Relaxed structures from a DFT study of a Si dangling bond (backed by three C) near the interface of nitrided SiO2 on the polar faces of 4H-SiC

They can include metastable forms and reference structures, such as a clean host or a free molecule. Learned potentials proposed many of the starting structures, and made any amorphous part.

A reaction's end (C83H3N13O62Si122, charge -1, net moment 1 μB), relaxed in r2SCAN:
283
Lattice="11.0972 0 0 -0.4268 11.089 0 -0.4669 -0.38 26.8402" pbc="T T T"
C 7.985 0.698 0.545
C 2.022 2.058 0.717
C 3.287 7.287 0.701
C 0.207 7.947 0.692
C 10.126 2.942 0.799
C 6.339 6.517 0.762
N 5.003 1.38 0.922
C 1.214 5.055 0.866
N 8.371 8.788 0.891
N 5.401 9.563 0.863
N 2.448 10.248 0.943
N 10.541 10.969 0.902
N 7.089 3.607 0.97
N 4.19 4.285 0.976
N 9.249 5.823 1.006
Si 9.724 1.141 1.312
Si 5.025 7.855 1.285
Si 1.994 8.548 1.337
Si 10.044 9.287 1.3
Si 7.096 10.012 1.257
Si 1.574 0.323 1.368
Si 6.683 1.897 1.359
Si 3.755 2.586 1.365
Si 0.759 3.332 1.427
Si 8.774 4.129 1.438
Si 5.841 4.777 1.439
Si 2.941 5.516 1.431
Si 8.049 7.078 1.409
Si 4.141 10.759 1.369
Si -0.158 6.246 1.473
C 9.681 1.132 3.217
C 6.708 1.857 3.248
C 4.992 7.773 3.203
C 1.991 8.497 3.234
C 10.125 9.236 3.212
C 7.128 10.03 3.188
C 1.578 0.379 3.253
C 3.711 2.59 3.261
C 0.744 3.332 3.296
C 8.83 4.087 3.304
C 5.855 4.828 3.304
C 2.88 5.564 3.298
C -0.121 6.287 3.323
C 7.977 7.056 3.281
C 4.143 10.733 3.255
Si 8.841 10.484 3.848
Si 6.276 0.141 3.873
Si 3.288 0.868 3.889
Si 0.299 1.599 3.885
Si 8.406 2.353 3.883
Si 5.426 3.09 3.899
Si 2.455 3.828 3.913
Si 10.545 4.562 3.921
Si 7.558 5.328 3.92
Si 4.584 6.061 3.905
Si 1.589 6.787 3.903
Si 9.688 7.537 3.904
Si 6.703 8.297 3.86
Si 3.709 9.008 3.862
Si 0.721 9.74 3.873
C 6.282 0.135 5.782
C 3.296 0.872 5.789
C 0.306 1.606 5.781
C 8.418 2.348 5.784
C 5.437 3.092 5.791
C 2.452 3.833 5.8
C 10.554 4.567 5.804
C 7.562 5.322 5.805
C 4.585 6.062 5.796
C 1.593 6.789 5.8
C 9.693 7.535 5.795
C 6.7 8.281 5.772
C 3.717 9.002 5.775
C 0.732 9.734 5.775
C 8.842 10.479 5.757
Si 1.586 0.369 6.397
Si 9.695 1.108 6.392
Si 6.713 1.858 6.412
Si 3.732 2.599 6.41
Si 0.741 3.333 6.407
Si 8.838 4.082 6.404
Si 5.856 4.822 6.419
Si 2.88 5.562 6.414
Si -0.123 6.302 6.408
Si 7.983 7.049 6.416
Si 5 7.783 6.415
Si 2.012 8.512 6.418
Si 10.121 9.257 6.409
Si 7.134 9.997 6.403
Si 4.146 10.728 6.409
C 1.587 0.365 8.283
C 9.693 1.105 8.278
C 6.709 1.862 8.308
C 3.735 2.603 8.294
C 0.739 3.337 8.294
C 8.831 4.088 8.282
C 5.851 4.821 8.313
C 2.881 5.563 8.298
C -0.129 6.308 8.29
C 7.984 7.045 8.314
C 4.996 7.778 8.313
C 2.009 8.511 8.322
C 10.122 9.26 8.309
C 7.13 9.994 8.304
C 4.143 10.727 8.312
Si -0.114 -0.105 8.935
Si 7.989 0.629 8.934
Si 5.001 1.366 8.938
Si 2.037 2.08 8.89
Si 10.097 2.838 8.87
Si 7.134 3.593 8.935
Si 4.147 4.327 8.948
Si 1.167 5.095 8.893
Si 9.271 5.805 8.932
Si 6.275 6.547 8.944
Si 8.415 8.773 8.939
Si 5.423 9.496 8.947
Si 3.291 7.281 8.957
Si 0.295 8.022 8.951
Si 2.433 10.235 8.953
C 10.089 2.838 10.723
C -0.107 -0.095 10.845
C 7.99 0.634 10.835
C 4.995 1.367 10.837
C 2.046 2.071 10.755
C 7.14 3.599 10.834
C 1.167 5.107 10.759
C 9.274 5.802 10.839
C 6.277 6.547 10.844
C 8.416 8.781 10.838
C 4.148 4.329 10.862
C 3.282 7.272 10.867
C 0.282 8.02 10.864
C 5.416 9.486 10.852
C 2.425 10.229 10.869
Si 0.734 3.336 11.162
Si 9.71 1.147 11.441
Si 6.703 1.873 11.444
Si 8.868 4.065 11.443
Si 7.993 7.049 11.441
Si 1.594 0.397 11.506
Si 3.706 2.599 11.467
Si 5.867 4.823 11.481
Si 2.846 5.543 11.495
Si -0.117 6.278 11.493
Si 4.987 7.754 11.495
Si 1.987 8.496 11.491
Si 10.121 9.282 11.479
Si 7.121 10.002 11.458
Si 4.141 10.728 11.466
C 0.738 3.328 12.889
C 9.728 1.172 13.343
C 6.686 1.885 13.317
C 8.001 7.06 13.31
C 7.114 10.01 13.349
C 3.691 2.612 13.38
C 8.904 4.052 13.366
C 5.907 4.833 13.4
C 2.828 5.505 13.437
C 4.972 7.724 13.423
C 1.97 8.488 13.382
C 10.116 9.314 13.394
C 4.14 10.713 13.361
C 1.596 0.418 13.501
C -0.125 6.254 13.452
Si 0.36 1.837 13.914
Si 8.409 2.36 13.93
Si 2.218 3.737 13.905
Si -0.372 4.384 13.91
Si 7.665 5.332 13.931
Si 3.688 8.985 13.935
Si 6.258 0.161 13.951
Si 3.337 0.889 14.011
Si 5.424 3.129 13.993
Si 9.681 7.585 13.961
Si 6.702 8.265 13.978
Si 8.809 10.556 13.953
Si 4.555 5.965 14.06
Si 1.57 6.734 14.086
Si 0.721 9.748 14.077
C 0.738 3.301 15.21
H 6.715 8.259 15.46
O 3.64 0.97 15.641
O 8.39 2.194 15.574
O 7.952 5.456 15.55
O 3.494 8.942 15.563
O 8.556 10.739 15.592
N 6.304 0.41 15.7
O 4.558 5.687 15.707
N 9.511 7.78 15.678
N 5.38 3.105 15.76
N 0.743 9.434 15.831
N 1.634 6.799 15.873
Si 7.926 0.757 16.199
Si 5.06 1.466 16.298
H 0.722 3.277 16.3
Si 2.138 8.44 16.3
Si 8.988 6.327 16.439
Si 5.015 4.498 16.736
O 10.357 5.451 16.722
Si -0.617 8.781 16.706
Si 0.613 6.263 17.187
O 6.126 5.171 17.723
O 0.034 7.693 17.738
O 7.921 0.872 17.78
O 3.918 3.936 17.838
O 8.222 6.783 17.76
O 2.599 8.424 17.83
O 9.761 9.695 17.836
O 4.909 1.52 17.918
Si 6.874 6.353 18.528
O 1.162 5.662 18.616
O 5.95 7.676 18.696
O 0.278 0.658 18.832
Si 3.998 2.593 18.756
O 2.514 1.994 18.967
Si 10.01 10.475 19.224
Si 7.621 0.387 19.282
O 6.027 10.342 19.327
Si 2.467 8.859 19.364
O 2.072 10.427 19.372
Si 1.72 0.746 19.572
Si 5.535 8.839 19.747
O 9.001 -0.242 19.797
O 7.434 5.814 19.939
Si 0.68 6.381 20.032
O 3.945 8.784 20.005
O 7.408 1.737 20.142
O 10.138 6.22 20.119
O 1.43 7.843 20.1
O 4.623 2.809 20.222
O -0.376 9.813 20.562
Si 8.802 5.524 20.757
O 8.923 3.894 20.867
O 6.231 8.447 21.145
O 1.416 0.87 21.172
Si 7.914 2.71 21.347
O 1.186 5.656 21.394
Si 5.123 2.616 21.746
Si 0.209 10.678 21.833
O 6.543 3.388 21.905
O 5.44 1.074 22.152
O 8.567 6.142 22.221
O 7.595 10.422 22.161
O 8.646 1.834 22.498
Si 6.603 9.204 22.509
O 10.521 0.048 22.771
O 3.976 3.117 22.751
O 1.264 9.909 22.793
Si 8.965 0.327 23.009
Si 1.284 5.785 23.002
O 5.304 9.81 23.245
O 2.332 6.93 23.443
Si 5.28 0.24 23.535
O 1.829 4.375 23.544
Si 7.725 6.606 23.5
O 7.331 8.159 23.456
O 6.394 5.699 23.666
O -0.11 6.123 23.731
O 3.717 0.233 23.858
Si 3.178 3.66 24.041
Si 2.037 10.363 24.157
O 8.617 0.004 24.57
O 4.584 7.314 24.665
O 6.144 0.866 24.772
O 4.197 4.677 24.774
Si 5.292 5.861 24.83
O 8.632 6.531 24.812
Si 2.99 7.526 24.789
O 2.582 9.065 24.92
O 1.502 0.133 25.117
O 2.639 2.531 25.062
Si 10.123 6.046 25.104
O -0.061 2.151 25.2
O 8.27 2.361 25.342
Si 7.602 0.86 25.525
O 9.979 4.461 25.45
Si 1.415 1.651 25.688
Si 9.733 2.905 25.828
O 2.53 6.706 26.116
O -0.288 7.143 26.116
O 6.121 5.873 26.205
H 0.793 4.683 26.616

A reaction's end (C83H3N13O62Si122, charge -1, net moment 1 μB), relaxed in r2SCAN:
283
Lattice="11.0972 0 0 -0.4268 11.089 0 -0.4669 -0.38 26.8402" pbc="T T T"
C 7.988 0.702 0.543
C 2.028 2.058 0.714
C 3.288 7.287 0.694
C 0.21 7.948 0.686
C 10.132 2.939 0.796
C 6.341 6.516 0.755
N 5.008 1.377 0.921
C 1.218 5.058 0.861
N 8.377 8.786 0.884
N 5.408 9.565 0.863
N 2.453 10.249 0.938
N 10.546 10.97 0.895
N 7.097 3.608 0.968
N 4.196 4.284 0.969
N 9.253 5.824 1.002
Si 9.732 1.134 1.31
Si 5.029 7.853 1.283
Si 1.996 8.551 1.334
Si 10.049 9.289 1.298
Si 7.106 10.007 1.256
Si 1.579 0.323 1.363
Si 6.683 1.902 1.353
Si 3.76 2.588 1.364
Si 0.766 3.332 1.427
Si 8.779 4.136 1.432
Si 5.844 4.776 1.437
Si 2.947 5.514 1.427
Si 8.051 7.076 1.404
Si 4.142 10.758 1.364
Si -0.155 6.249 1.467
C 1.582 0.378 3.248
C 9.687 1.133 3.211
C 6.713 1.855 3.24
C 4.997 7.773 3.196
C 1.996 8.497 3.227
C 10.129 9.239 3.207
C 7.132 10.028 3.182
C 4.146 10.733 3.247
C 3.716 2.59 3.256
C 0.749 3.333 3.289
C 8.835 4.088 3.295
C 5.859 4.828 3.299
C 2.886 5.563 3.291
C -0.115 6.287 3.314
C 7.984 7.057 3.275
Si 8.841 10.486 3.848
Si 6.28 0.139 3.88
Si 3.291 0.869 3.894
Si 0.304 1.604 3.886
Si 8.411 2.352 3.89
Si 5.43 3.089 3.899
Si 2.458 3.829 3.914
Si 10.551 4.561 3.923
Si 7.561 5.328 3.922
Si 4.587 6.063 3.906
Si 1.595 6.787 3.909
Si 9.694 7.538 3.906
Si 6.703 8.297 3.862
Si 3.714 9.006 3.867
Si 0.725 9.738 3.876
C 6.281 0.136 5.778
C 3.295 0.873 5.785
C 0.305 1.607 5.774
C 8.417 2.35 5.778
C 5.437 3.092 5.782
C 2.453 3.835 5.792
C 10.554 4.57 5.797
C 7.563 5.324 5.797
C 4.586 6.063 5.789
C 1.594 6.792 5.795
C 9.694 7.537 5.787
C 6.7 8.281 5.765
C 3.716 9.003 5.771
C 0.731 9.736 5.77
C 8.84 10.479 5.75
Si 1.586 0.37 6.402
Si 9.694 1.109 6.394
Si 6.712 1.858 6.416
Si 3.733 2.601 6.412
Si 0.741 3.336 6.409
Si 8.839 4.084 6.407
Si 5.858 4.822 6.421
Si 2.883 5.564 6.417
Si -0.122 6.305 6.412
Si 7.986 7.05 6.419
Si 5.001 7.784 6.421
Si 2.013 8.514 6.425
Si 10.121 9.257 6.413
Si 7.133 9.997 6.41
Si 4.146 10.728 6.417
C 1.589 0.367 8.278
C 9.695 1.104 8.267
C 6.711 1.861 8.298
C 3.739 2.606 8.285
C 0.743 3.34 8.283
C 8.835 4.088 8.271
C 5.856 4.819 8.302
C 2.887 5.565 8.29
C -0.124 6.312 8.281
C 7.992 7.045 8.303
C 5.002 7.776 8.307
C 2.012 8.515 8.318
C 10.123 9.26 8.301
C 7.133 9.993 8.298
C 4.146 10.727 8.31
Si -0.115 -0.106 8.937
Si 7.991 0.628 8.937
Si 5.003 1.369 8.941
Si 2.041 2.084 8.889
Si 10.1 2.838 8.867
Si 7.14 3.59 8.935
Si 1.172 5.101 8.891
Si 9.278 5.805 8.936
Si 6.288 6.543 8.943
Si 4.153 4.33 8.95
Si 3.295 7.284 8.963
Si 0.297 8.026 8.958
Si 8.418 8.771 8.951
Si 5.428 9.493 8.957
Si 2.435 10.238 8.962
C 2.05 2.079 10.745
C 10.095 2.835 10.711
C 1.178 5.116 10.746
C -0.111 -0.097 10.835
C 7.991 0.63 10.821
C 4.997 1.372 10.831
C 7.15 3.591 10.822
C 9.287 5.8 10.825
C 6.3 6.532 10.822
C 8.421 8.778 10.838
C 4.156 4.334 10.855
C 3.29 7.281 10.862
C 0.286 8.025 10.862
C 5.419 9.479 10.853
C 2.424 10.24 10.874
Si 0.738 3.346 11.15
Si 9.706 1.143 11.438
Si 6.71 1.867 11.444
Si 8.877 4.067 11.437
Si 1.578 0.412 11.504
Si 3.709 2.609 11.47
Si 5.883 4.817 11.478
Si 2.856 5.555 11.496
Si -0.111 6.282 11.493
Si 8 7.05 11.469
Si 5.022 7.732 11.496
Si 1.994 8.5 11.498
Si 10.119 9.284 11.495
Si 7.123 9.988 11.491
Si 4.151 10.728 11.462
C 0.736 3.357 12.872
C 9.72 1.177 13.334
C 6.694 1.878 13.312
C 8.034 7.04 13.306
C 7.112 10.009 13.345
C 4.156 10.808 13.337
C 3.685 2.643 13.381
C 8.914 4.047 13.352
C 5.936 4.79 13.386
C 2.839 5.518 13.435
C -0.108 6.261 13.447
C 5.125 7.558 13.352
C 1.904 8.489 13.374
C 10.1 9.324 13.406
C 1.554 0.467 13.466
H 4.319 8.168 13.746
Si 6.287 0.15 13.947
Si 0.337 1.868 13.878
Si 8.41 2.362 13.927
Si 2.211 3.761 13.892
Si -0.373 4.402 13.896
Si 7.684 5.336 13.922
Si 8.782 10.552 13.947
Si 3.296 0.934 14.022
Si 5.441 3.113 13.989
Si 4.595 5.909 14.041
Si 9.679 7.578 13.958
Si 1.579 6.739 14.095
Si 0.698 9.794 14.112
Si 3.212 9.5 14.159
Si 6.731 8.231 14.251
C 0.73 3.315 15.19
O 7.962 5.397 15.55
O 3.638 1.016 15.65
O 8.391 2.192 15.57
O 3.472 8.899 15.646
O 8.582 10.751 15.596
N 6.307 0.41 15.697
O 4.544 5.65 15.689
N 9.531 7.741 15.681
N 5.405 3.101 15.758
N 1.613 6.781 15.889
N 0.711 9.429 15.873
Si 7.931 0.749 16.193
Si 5.078 1.472 16.295
H 0.71 3.286 16.279
Si 8.967 6.302 16.43
Si 2.089 8.407 16.367
Si 5.016 4.486 16.727
O 10.336 5.424 16.745
Si 10.444 8.756 16.724
Si 0.586 6.241 17.197
O 6.109 5.165 17.731
O 7.919 0.866 17.779
O 3.912 3.917 17.826
O 8.222 6.759 17.764
O 0.026 7.678 17.759
O 4.926 1.512 17.92
O 2.579 8.368 17.887
O 9.707 9.649 17.865
Si 6.865 6.35 18.518
O 1.15 5.647 18.629
Si 3.997 2.578 18.743
O 5.944 7.671 18.707
O 0.288 0.612 18.808
O 2.518 1.963 18.955
Si 9.992 10.458 19.225
Si 7.616 0.391 19.278
O 6.032 10.336 19.349
Si 2.467 8.831 19.41
O 2.078 10.4 19.412
Si 1.72 0.721 19.561
O 9.006 -0.201 19.818
Si 5.536 8.83 19.756
O 7.419 5.816 19.941
Si 0.672 6.365 20.039
O 3.949 8.769 20.042
O 7.383 1.739 20.141
O 10.13 6.217 20.134
O 4.604 2.802 20.221
O 1.426 7.821 20.153
O -0.396 9.801 20.572
Si 8.786 5.524 20.751
O 8.909 3.894 20.871
O 1.396 0.869 21.16
O 6.236 8.435 21.156
Si 7.899 2.71 21.341
O 1.176 5.618 21.398
Si 5.11 2.614 21.737
Si 0.196 10.678 21.825
O 6.528 3.384 21.911
O 5.422 1.072 22.156
O 8.56 6.138 22.223
O 7.595 10.417 22.169
O 8.632 1.835 22.498
Si 6.603 9.199 22.512
O 3.967 3.118 22.75
O 10.521 0.055 22.78
O 1.256 9.914 22.79
Si 8.963 0.33 23.001
Si 1.28 5.769 22.997
O 5.305 9.808 23.254
O 2.337 6.91 23.438
Si 5.275 0.237 23.534
Si 7.72 6.606 23.497
O 7.327 8.161 23.474
O 1.816 4.367 23.57
O 6.388 5.7 23.665
O -0.11 6.128 23.731
O 3.715 0.221 23.877
Si 3.176 3.657 24.041
Si 2.027 10.356 24.152
O 8.619 0.012 24.571
O 4.579 7.314 24.682
O 6.137 0.869 24.774
O 4.193 4.675 24.78
Si 5.288 5.86 24.827
O 8.626 6.524 24.814
Si 2.982 7.517 24.782
O 2.558 9.05 24.92
O 1.498 0.126 25.123
O 2.65 2.523 25.069
Si 10.12 6.048 25.096
O -0.054 2.156 25.205
O 8.268 2.367 25.346
Si 7.598 0.865 25.513
O 9.982 4.464 25.456
Si 1.421 1.647 25.682
Si 9.734 2.907 25.82
O 2.525 6.698 26.115
O -0.291 7.145 26.114
O 6.124 5.867 26.202
H 0.796 4.684 26.611

A reaction's end (C83H3N13O62Si122, charge -1, net moment 1 μB), relaxed in HSE06:
283
Lattice="11.0972 0 0 -0.4268 11.089 0 -0.4669 -0.38 26.8402" pbc="T T T"
C 7.99 0.695 0.561
C 2.026 2.059 0.734
C 3.289 7.291 0.711
C 0.202 7.941 0.701
C 10.127 2.94 0.823
C 6.335 6.518 0.771
N 5.004 1.381 0.946
C 1.214 5.054 0.888
N 8.369 8.788 0.916
N 5.401 9.562 0.888
N 10.542 10.966 0.925
N 7.088 3.606 0.994
N 4.19 4.285 1
N 9.247 5.821 1.031
N 2.449 10.246 0.965
Si 9.725 1.139 1.331
Si 5.024 7.855 1.309
Si 10.044 9.284 1.319
Si 7.095 10.013 1.28
Si 1.574 0.32 1.386
Si 6.686 1.893 1.38
Si 3.758 2.586 1.386
Si 0.76 3.33 1.446
Si 2.942 5.518 1.449
Si 8.046 7.077 1.427
Si 1.991 8.546 1.354
Si 4.144 10.759 1.393
Si 8.773 4.127 1.461
Si 5.841 4.778 1.458
Si -0.162 6.243 1.493
C 9.682 1.129 3.234
C 4.991 7.774 3.221
C 1.991 8.496 3.248
C 10.125 9.234 3.227
C 7.129 10.03 3.206
C 1.578 0.379 3.269
C 6.708 1.857 3.266
C 3.712 2.59 3.278
C 0.745 3.331 3.313
C 8.83 4.086 3.324
C 5.855 4.829 3.321
C 2.88 5.564 3.315
C -0.123 6.287 3.341
C 7.973 7.055 3.297
C 4.143 10.732 3.274
Si 6.276 0.141 3.883
Si 3.288 0.867 3.901
Si 0.3 1.597 3.896
Si 8.406 2.352 3.893
Si 5.428 3.089 3.91
Si 2.456 3.828 3.925
Si 10.544 4.561 3.93
Si 7.558 5.327 3.931
Si 4.583 6.061 3.917
Si 1.588 6.787 3.913
Si 9.685 7.536 3.915
Si 6.703 8.298 3.872
Si 3.707 9.008 3.874
Si 0.721 9.739 3.883
Si 8.842 10.482 3.859
C 6.282 0.135 5.792
C 3.296 0.872 5.799
C 0.306 1.606 5.79
C 8.419 2.347 5.793
C 5.438 3.092 5.801
C 2.453 3.833 5.81
C 10.555 4.566 5.814
C 7.562 5.323 5.815
C 4.585 6.062 5.806
C 1.592 6.789 5.809
C 9.692 7.535 5.804
C 6.699 8.281 5.782
C 3.716 9.002 5.785
C 0.732 9.734 5.784
C 8.842 10.478 5.767
Si 1.586 0.368 6.399
Si 9.695 1.107 6.395
Si 6.713 1.857 6.415
Si 3.733 2.598 6.413
Si 0.741 3.333 6.411
Si 8.837 4.081 6.406
Si 5.856 4.822 6.423
Si 2.88 5.562 6.417
Si -0.124 6.302 6.41
Si 7.982 7.049 6.42
Si 4.999 7.783 6.42
Si 2.012 8.511 6.423
Si 10.121 9.256 6.413
Si 7.134 9.997 6.408
Si 4.147 10.727 6.412
C 1.587 0.364 8.284
C 9.692 1.103 8.279
C 6.709 1.862 8.311
C 3.736 2.603 8.296
C 0.739 3.336 8.298
C 8.83 4.088 8.283
C 5.85 4.821 8.316
C 2.881 5.562 8.3
C -0.13 6.308 8.291
C 7.983 7.045 8.317
C 4.995 7.777 8.317
C 2.008 8.51 8.326
C 10.122 9.259 8.311
C 7.129 9.994 8.307
C 4.142 10.726 8.315
Si -0.114 -0.106 8.932
Si 7.989 0.628 8.932
Si 5 1.365 8.936
Si 2.038 2.077 8.885
Si 10.095 2.837 8.864
Si 7.134 3.592 8.933
Si 4.147 4.327 8.947
Si 1.167 5.096 8.888
Si 9.27 5.804 8.929
Si 6.274 6.546 8.943
Si 0.294 8.021 8.949
Si 8.415 8.772 8.937
Si 5.423 9.495 8.945
Si 3.291 7.279 8.955
Si 2.432 10.234 8.952
C 2.047 2.067 10.748
C 10.086 2.836 10.715
C -0.107 -0.096 10.84
C 7.989 0.634 10.831
C 4.994 1.366 10.834
C 7.139 3.598 10.83
C 1.167 5.109 10.752
C 9.274 5.801 10.834
C 6.276 6.545 10.841
C 8.415 8.78 10.834
C 5.414 9.484 10.848
C 4.148 4.329 10.858
C 3.281 7.27 10.864
C 0.28 8.018 10.86
C 2.424 10.228 10.866
Si 0.734 3.335 11.138
Si 9.71 1.145 11.431
Si 6.702 1.873 11.435
Si 8.867 4.064 11.432
Si 7.992 7.048 11.431
Si 7.12 10.001 11.449
Si 1.592 0.395 11.498
Si 3.706 2.6 11.457
Si 5.867 4.822 11.474
Si 2.845 5.542 11.487
Si -0.119 6.277 11.484
Si 4.987 7.752 11.489
Si 1.986 8.495 11.482
Si 10.119 9.281 11.471
Si 4.141 10.726 11.457
C 0.736 3.329 12.863
C 9.729 1.172 13.332
C 6.684 1.886 13.306
C 8.001 7.06 13.297
C 7.11 10.011 13.337
C 3.689 2.614 13.368
C 8.905 4.051 13.353
C 5.908 4.832 13.392
C 2.825 5.502 13.428
C -0.128 6.252 13.441
C 4.97 7.721 13.414
C 1.967 8.485 13.371
C 10.113 9.315 13.383
C 4.137 10.712 13.35
C 1.593 0.418 13.489
Si 6.255 0.163 13.937
Si 0.36 1.841 13.886
Si 8.408 2.359 13.916
Si 2.212 3.736 13.879
Si -0.372 4.382 13.889
Si 7.668 5.333 13.916
Si 9.68 7.584 13.949
Si 3.684 8.982 13.923
Si 8.803 10.556 13.938
Si 3.335 0.89 13.998
Si 5.422 3.129 13.983
Si 6.701 8.265 13.962
Si 4.553 5.961 14.05
Si 1.566 6.732 14.078
Si 0.719 9.745 14.061
C 0.735 3.3 15.177
H 6.717 8.261 15.443
O 7.963 5.458 15.531
O 3.486 8.938 15.548
O 3.641 0.973 15.623
O 8.389 2.193 15.557
O 8.548 10.742 15.574
N 6.299 0.416 15.682
N 5.375 3.107 15.748
O 4.551 5.675 15.694
N 9.511 7.78 15.664
N 0.738 9.431 15.808
N 1.63 6.798 15.861
Si 7.92 0.759 16.18
Si 5.056 1.47 16.282
H 0.718 3.272 16.264
Si 2.129 8.44 16.279
Si 8.993 6.326 16.423
Si 5.016 4.496 16.728
O 10.36 5.451 16.702
Si -0.615 8.78 16.689
Si 0.61 6.265 17.177
O 6.126 5.179 17.706
O 8.223 6.777 17.742
O 0.029 7.69 17.719
O 7.912 0.872 17.759
O 3.932 3.933 17.84
O 2.579 8.442 17.809
O 9.787 9.702 17.822
O 4.903 1.518 17.899
Si 6.881 6.351 18.517
O 1.153 5.666 18.608
Si 3.999 2.584 18.749
O 5.964 7.674 18.695
O 0.278 0.667 18.825
O 2.514 1.99 18.948
Si 10.016 10.481 19.213
Si 7.621 0.38 19.259
Si 2.461 8.862 19.346
O 6.027 10.338 19.303
O 2.067 10.429 19.375
Si 1.719 0.749 19.564
Si 5.533 8.841 19.733
O 8.998 -0.256 19.765
O 7.445 5.809 19.923
Si 0.678 6.383 20.026
O 3.943 8.78 19.97
O 7.413 1.722 20.126
O 10.139 6.21 20.119
O 1.425 7.845 20.078
O 4.612 2.777 20.221
O -0.375 9.838 20.561
Si 8.804 5.508 20.749
O 8.92 3.879 20.842
O 6.211 8.47 21.14
O 1.415 0.888 21.16
Si 7.91 2.7 21.328
O 1.182 5.679 21.397
Si 5.123 2.607 21.744
Si 0.209 10.704 21.83
O 6.54 3.384 21.874
O 5.45 1.076 22.173
O 8.563 6.103 22.219
O 7.623 10.412 22.154
O 8.632 1.833 22.489
Si 6.619 9.207 22.502
O 10.524 0.077 22.767
O 3.987 3.116 22.753
O 1.263 9.944 22.794
Si 8.966 0.334 23.008
Si 1.284 5.783 23.006
O 5.34 9.82 23.262
O 7.35 8.144 23.422
O 1.842 4.37 23.514
Si 7.732 6.592 23.496
O 2.323 6.926 23.462
Si 5.298 0.241 23.555
O 6.399 5.699 23.686
O -0.102 6.104 23.755
O 3.736 0.22 23.872
Si 3.183 3.662 24.036
Si 2.039 10.374 24.162
O 8.613 0.01 24.565
O 4.577 7.316 24.656
O 6.152 0.869 24.792
O 4.194 4.684 24.769
Si 5.287 5.868 24.839
O 8.642 6.532 24.805
Si 2.986 7.529 24.799
O 2.564 9.063 24.916
O 1.516 0.15 25.125
O 2.637 2.545 25.065
Si 10.124 6.042 25.122
O -0.052 2.164 25.226
O 8.284 2.355 25.362
Si 7.612 0.859 25.541
O 9.974 4.464 25.481
Si 1.423 1.663 25.704
Si 9.739 2.907 25.855
O 2.548 6.726 26.14
O -0.299 7.137 26.143
O 6.092 5.889 26.224
H 0.788 4.681 26.639
